Calculated properties

In the lab, unstrained HfSe3 (type B, P21/m) shows a highest zone-centre phonon of 296 cm⁻¹ (Ag diatomic stretching mode, Raman scattering).
Q: What does rVV10 give for HfSe3 [P21/m] (-1% biaxial strain in the (001) plane) (remark: without LO-TO splitting)?
A: The highest zone-center phonon is 253 cm-1.

Q: What does DFT-PBEsol give for BaAg3Ge [I4mm]?
A: The volume is 23.0 Å³/atom.

Task: estimate the SevenNet-l3i5 (machine-learned potential) result for CuSiAsSe [R3m, #160].
Answer: formation energy -0.15 eV/atom

Q: What does PET-OMAD-S (machine-learned potential) give for ordered Sn₀.₆Si₀.₂Ge₀.₂ [R3m, #160]?
A: The elastic constant C44 is 19.10 GPa, the highest zone-centre vibration of the computed cell is 350.9 cm⁻¹, the energy of mixing from Sn3Ge2 and Sn3Si2 in the R3m structure is 1.792 meV/atom, the Poisson's ratio (Hill average) is 0.301, the Vickers hardness (empirical estimate) is 3.400 GPa and the longitudinal speed of sound in a polycrystal is 3.889 km/s.